| formula | system | functional | remark | result |
|---|---|---|---|---|
| clean ruthenium (0001) surface | reaction Hf(NMe2)4 → C8H23HfN4* + H* (by C-H scission; Hf(NMe2)4 = tetrakis(dimethylamido)hafnium) at a full inhibitor layer of methanethiol (bound by MeSH → CH3S* + ½ H2; 6.3 per nm²), less one molecule per cell,, 1.57 nm² cell | r2SCAN+rVV10 | the inhibitors move aside, over an unknown barrier | reacting C···H separation at the transition state 1.61 Å; reacting H···Ru separation at the transition state 1.69 Å; reacting C···Ru separation at the transition state 2.46 Å |
| bare W(110) | reaction Hf(NEtMe)4 → C12H31HfN4* + H* (by C-H scission; Hf(NEtMe)4 = tetrakis(ethylmethylamido)hafnium) at a full inhibitor layer of trimethoxy(propyl)silane (bound by Si(nPr)(OMe)3 → SiC5H13O2* + CH2O* + ½ H2; 2.0 per nm²), less one molecule per cell,, 1.48 nm² cell | r2SCAN+rVV10 | an unconfirmed saddle; the reference layer relaxed to a lower form | reacting C···H separation at the transition state 1.64 Å; reacting H···W separation at the transition state 1.89 Å; reacting C···W separation at the transition state 2.54 Å |
| clean copper (111) surface | reaction HfCp(NMe2)3 → C11H22HfN3* + H* (by C-H scission; HfCp(NMe2)3 = (cyclopentadienyl)tris(dimethylamido)hafnium) at a full inhibitor layer of hexafluoroacetylacetone (enol) (bound by Hhfac → C5HO2F6* + ½ H2; 2.7 per nm²), 1.48 nm² cell | r2SCAN+rVV10 | an unconfirmed saddle; the inhibitors move aside, over an unknown barrier | reacting C···H separation at the transition state 1.71 Å; reacting H···Cu separation at the transition state 1.79 Å; reacting C···Cu separation at the transition state 3.02 Å |
| clean molybdenum (110) surface | reaction Mo(C6H6)2 → C12H11Mo* + H* (by C-H scission) at a full inhibitor layer of (dimethylamino)trimethylsilane (bound by SiMe3(NMe2) → SiC5H14N* + ½ H2; 2.0 per nm²), less one molecule per cell,, 1.54 nm² cell | r2SCAN+rVV10 | - | reacting C···H separation at the transition state 1.47 Å; reacting H···Mo separation at the transition state 1.82 Å; reacting C···Mo separation at the transition state 2.29 Å |